Simulation summary

1. clean Cu(111), reaction SiH3(NSi2H6) → SiH2(NSi2H6)* + H*, supercell area 0.88 nm², p_gas = 10 Pa: transition-state theory on rev-vdW-DF2//r2SCAN+rVV10 (remark: this method missed its lab check on sticking probabilities; assumes that the H is carried off) common logarithm of the net per-site reaction rate in s⁻¹ at 150 °C, competition from other reactions ignored 4.4, common logarithm of the net per-site reaction rate in s⁻¹ at 250 °C, competition from other reactions ignored 3.9, common logarithm of the net per-site reaction rate in s⁻¹ at 350 °C, competition from other reactions ignored 3.2, common logarithm of the net per-site reaction rate in s⁻¹ at 450 °C, competition from other reactions ignored 2.5
2. clean Co(0001), reaction Zr(NMe2)4 → Zr(NMe2)3* + NMe2* (Zr(NMe2)4 = tetrakis(dimethylamido)zirconium), supercell area 0.84 nm², p_gas = 10 Pa: transition-state theory on r2SCAN+rVV10 (remark: this method missed its lab check on sticking probabilities; crowded by its periodic images; the product can fall back, so it assumes a further step that takes 1 s) common logarithm of the net per-site reaction rate in s⁻¹ at 150 °C, competition from other reactions ignored -1.3, common logarithm of the net per-site reaction rate in s⁻¹ at 250 °C, competition from other reactions ignored -1.0, common logarithm of the net per-site reaction rate in s⁻¹ at 350 °C, competition from other reactions ignored -0.8, common logarithm of the net per-site reaction rate in s⁻¹ at 450 °C, competition from other reactions ignored -1.0
3. amorphous SiO2 film surface with an areal OH density of 4.1/nm², reaction WF6 → WF5* + F* at a full inhibitor layer of (dimethylamino)trimethylsilane (bound by SiMe3(NMe2) + H* → SiC3H9* + C2H7N; 2.8 per nm²), less one molecule per cell,, supercell area 1.45 nm², p_gas = 10 Pa: transition-state theory on r2SCAN+rVV10 (remark: not checked against measurements; an unconfirmed saddle; one patch of a glass that a learned potential made; the product can fall back, so it assumes a further step that takes 1 s; the slab has a lower form; with estimated vibrations) common logarithm of the net per-site reaction rate in s⁻¹ at 250 °C, competition from other reactions ignored -7.5, common logarithm of the net per-site reaction rate in s⁻¹ at 400 °C, competition from other reactions ignored -9.0, common logarithm of the net per-site reaction rate in s⁻¹ at 550 °C, competition from other reactions ignored -9.9
4. clean Ru(0001), reaction Hf(OtBu)4 → C16H35HfO4* + H* (by C-H scission; Hf(OtBu)4 = tetrakis(tert-butoxo)hafnium), supercell area 1.57 nm², p_gas = 10 Pa: transition-state theory on optB88-vdW//r2SCAN+rVV10 (remark: r2SCAN+rVV10 missed its lab check on sticking probabilities; assumes that the H is carried off; with estimated vibrations) common logarithm of the net per-site reaction rate in s⁻¹ at 150 °C, competition from other reactions ignored 4.1, common logarithm of the net per-site reaction rate in s⁻¹ at 250 °C, competition from other reactions ignored 4.0, common logarithm of the net per-site reaction rate in s⁻¹ at 350 °C, competition from other reactions ignored 4.0, common logarithm of the net per-site reaction rate in s⁻¹ at 450 °C, competition from other reactions ignored 4.0
5. clean W(110), reaction HfCp(NMe2)3 → C11H22HfN3* + H* (by C-H scission; HfCp(NMe2)3 = (cyclopentadienyl)tris(dimethylamido)hafnium) at a full inhibitor layer of butanoic acid (bound by nPrCOOH → C4H7O* + O* + ½ H2; 4.0 per nm²), less one molecule per cell,, supercell area 1.48 nm², p_gas = 10 Pa: transition-state theory on r2SCAN+rVV10 (remark: not checked against measurements; assumes that the H is carried off; with estimated vibrations) common logarithm of the net per-site reaction rate in s⁻¹ at 150 °C, competition from other reactions ignored 1.0, common logarithm of the net per-site reaction rate in s⁻¹ at 250 °C, competition from other reactions ignored 1.3, common logarithm of the net per-site reaction rate in s⁻¹ at 350 °C, competition from other reactions ignored 0.0
6. a-Si3N4 slab terminated by NH2 (4.3 nm⁻²) and NH (4.3 nm⁻²), reaction [C5H7O2]* + Ru(EtCp)(NC4H4) → EtCp* + [C5H7O2]Ru(NC4H4) (Ru(EtCp)(NC4H4) = (ethylcyclopentadienyl)(pyrrolyl)ruthenium) at a full inhibitor layer of acetylacetone (enol) (bound by Hacac + NH2* → C5H7O2* + NH3; 3.4 per nm²), less one molecule per cell,, supercell area 1.16 nm², p_gas = 10 Pa: transition-state theory on r2SCAN+rVV10 (remark: not checked against measurements; from a constrained structure, not a true saddle; its edge-sharing tetrahedra may be unusually reactive; one patch of a glass that a learned potential made; the final products' energy is unknown; the slab has a lower form; with estimated vibrations) common logarithm of the net per-site reaction rate in s⁻¹ at 150 °C, competition from other reactions ignored -68.0, common logarithm of the net per-site reaction rate in s⁻¹ at 250 °C, competition from other reactions ignored -55.3, common logarithm of the net per-site reaction rate in s⁻¹ at 350 °C, competition from other reactions ignored -46.7
7. amorphous TiO2 film surface with an areal OH density of 4.1/nm², reaction O-[C6H11]* + Hf(NMe2)4 → O-Hf(NMe2)3* + [C6H11]NMe2 (Hf(NMe2)4 = tetrakis(dimethylamido)hafnium) at a full inhibitor layer of 3-hexyne (bound by hexyne + H* → C6H11*; 2.7 per nm²), less one molecule per cell,, supercell area 1.46 nm², p_gas = 10 Pa: transition-state theory on rev-vdW-DF2//r2SCAN+rVV10 (remark: not checked against measurements; one patch of a glass that a learned potential made; with estimated vibrations) common logarithm of the net per-site reaction rate in s⁻¹ at 150 °C, competition from other reactions ignored -5.2, common logarithm of the net per-site reaction rate in s⁻¹ at 250 °C, competition from other reactions ignored -5.3, common logarithm of the net per-site reaction rate in s⁻¹ at 350 °C, competition from other reactions ignored -5.4
8. amorphous HfO2 with 6.7 OH per nm², reaction [C4H9O3P]H* + MoCl5 → [C4H9O3P]MoCl4* + HCl at a full inhibitor layer of butylphosphonic acid (bound by BuPO3H2 + OH* → PC4H10O3* + H2O; 3.3 per nm²), less one molecule per cell,, 1.19 nm² cell, gas at 10 Pa: transition-state theory on r2SCAN+rVV10 (remark: not checked against measurements; from a constrained structure, not a true saddle; one patch of a glass that a learned potential made; the true top may be higher; with estimated vibrations) common logarithm of the net per-site reaction rate in s⁻¹ at 250 °C, competition from other reactions ignored -6.0, common logarithm of the net per-site reaction rate in s⁻¹ at 400 °C, competition from other reactions ignored -5.1, common logarithm of the net per-site reaction rate in s⁻¹ at 550 °C, competition from other reactions ignored -4.5
9. amorphous Al2O3 film surface with an areal OH density of 7.2/nm², reaction [C6H6N]* + W(CO)6 → [C6H6N]W(CO)5* + CO at a full inhibitor layer of aniline (bound by aniline + OH* → C6H6N* + H2O; 4.5 per nm²), supercell area 1.11 nm², p_gas = 10 Pa: transition-state theory on optB88-vdW//r2SCAN+rVV10 (remark: not checked against measurements; a structure isn't fully relaxed; from a constrained structure, not a true saddle; one patch of a glass that a learned potential made; the final products' energy is unknown; the slab has a lower form; with estimated vibrations) common logarithm of the net per-site reaction rate in s⁻¹ at 150 °C, competition from other reactions ignored -54.8, common logarithm of the net per-site reaction rate in s⁻¹ at 250 °C, competition from other reactions ignored -44.4, common logarithm of the net per-site reaction rate in s⁻¹ at 350 °C, competition from other reactions ignored -37.4
10. TiN(111) with θ(O) = 1 at the next N sites and θ(H) = 1/3 on top of the O, reaction O-H* + HfCpCl3 → O-Hf(C5H5)Cl2* + HCl (HfCpCl3 = trichloro(cyclopentadienyl)hafnium), supercell area 0.93 nm², p_gas = 10 Pa: transition-state theory on optB88-vdW//r2SCAN+rVV10 (remark: r2SCAN+rVV10 missed its lab check on sticking probabilities; a lower path may exist; other bonds change too) common logarithm of the net per-site reaction rate in s⁻¹ at 150 °C, competition from other reactions ignored 0.8, common logarithm of the net per-site reaction rate in s⁻¹ at 250 °C, competition from other reactions ignored 0.2, common logarithm of the net per-site reaction rate in s⁻¹ at 350 °C, competition from other reactions ignored -0.2, common logarithm of the net per-site reaction rate in s⁻¹ at 450 °C, competition from other reactions ignored -0.4
11. bare Si(100), with buckled dimers (p(2×2)), reaction Si2H6 → SiH3* + SiH3*, 1.18 nm² cell, gas at 10 Pa: transition-state theory on r2SCAN+rVV10 (remark: this method missed its lab check on sticking probabilities; a lower path may exist; an approximate top, which may be no true saddle) common logarithm of the net per-site reaction rate in s⁻¹ at 150 °C, competition from other reactions ignored 0.4, common logarithm of the net per-site reaction rate in s⁻¹ at 250 °C, competition from other reactions ignored 0.6, common logarithm of the net per-site reaction rate in s⁻¹ at 350 °C, competition from other reactions ignored 0.7, common logarithm of the net per-site reaction rate in s⁻¹ at 450 °C, competition from other reactions ignored 0.8
12. clean Mo(110), reaction Hf(NMe2)4 → C8H23HfN4* + H* (by C-H scission; Hf(NMe2)4 = tetrakis(dimethylamido)hafnium) at a full inhibitor layer of 3-hexyne (bound by hexyne → C6H9* + ½ H2; 3.3 per nm²), less one molecule per cell,, supercell area 1.54 nm², p_gas = 10 Pa: transition-state theory on r2SCAN+rVV10 (remark: not checked against measurements; assumes that the H is carried off; with estimated vibrations) common logarithm of the net per-site reaction rate in s⁻¹ at 150 °C, competition from other reactions ignored -1.8, common logarithm of the net per-site reaction rate in s⁻¹ at 250 °C, competition from other reactions ignored -2.6, common logarithm of the net per-site reaction rate in s⁻¹ at 350 °C, competition from other reactions ignored -3.2